- the gas-phase reaction [Mg(NHtBu)2]2 → 2 Mg(NHtBu)2: ωB97M-V//PBE0-D3(BJ) (remark: not checked against measurements) enthalpy change of dissociation at 298 K 257.2 kJ/mol, reaction Gibbs free energy at 298 K and 1 bar 189 kJ/mol, reaction Gibbs free energy at 500 K and 1 bar 141 kJ/mol, reaction Gibbs free energy at 700 K and 1 bar 94 kJ/mol
- gas-phase dissociative electron attachment e⁻ + RhMe(CO)2 → Rh(CO)2 + CH3⁻: CCSD(T)//ωB97X-D3(BJ) (remark: not checked against measurements) thermochemical threshold at 0 K 2.30 eV
- silicon (Si) (Fd-3m), Si-site Fe at a perfect (undissociated) screw dislocation, Burgers vector 1/2⟨110⟩, line along ⟨110⟩, core structure: glide set, reconstructed with a double period, one defect per 15.4 Å of line: dielectric-dependent r²SCAN hybrid on r²SCAN geometries (remark: the same calculation in r2SCAN missed its lab check) segregation energy from the bulk (charge state -1) to the dislocation core (charge state 0), Fermi level at mid-gap, sign chosen so that positive means attraction 1.26 eV
- bare w-ZnO(10-10): HSE06 ΔSCF on r²SCAN+rVV10 geometries O 1s core-electron binding energy (CEBE) in the slab interior at ~5 Å depth, referred to vacuum and anchored to one measured line 535.37 eV
- iridium (Ir) (Fm-3m), vacancy-trapped phosphorus, P next to 12 Ir, including the vacancy's formation, P taken from PH3 with release of H2: PBEsol on rescaled r²SCAN geometries (remark: not checked against measurements) solution energy E_sol excluding zero-point energy 0.97 eV, solution energy including r2SCAN zero-point energy 0.77 eV
- Cl-atom loss on electron ionization of gaseous BaCl₂ (products: BaCl⁺ + Cl + 2 e⁻): ωB97M-V//ωB97X-D3(BJ) (remark: not checked against measurements) thermochemical threshold at 0 K 9.96 eV
- ZrO₂:Ge (6.25 cat%) in the monoclinic P21/c phase, stress-free, one quasi-random Zr30Ge2O64 cell: HSE06 on r²SCAN+rVV10 geometries (remark: not checked against measurements) offset of the highest occupied level from that of the polar Pca2_1 phase, aligned at the anions 0.02 eV, CBM relative to the polar Pca21 phase's CBM, anion-aligned -0.26 eV
- amorphous In-Ga-Zn oxide (In:Ga:Zn = 3:1:2), O atom (bonded to 2 In and 1 Ga; 2.78 Å from the defect) at interstitial H (charge -1; as H on metal; nearest metals Zn at 1.8 Å, In at 1.9 Å, In at 2.8 Å, Zn at 3.1 Å and Ga at 3.3 Å): LAK on r²SCAN geometries (remark: such values missed their lab check; a learned potential made the glass; usually not the lowest form at this charge) ¹⁷O NMR quadrupolar coupling parameter C_Q 4.34 MHz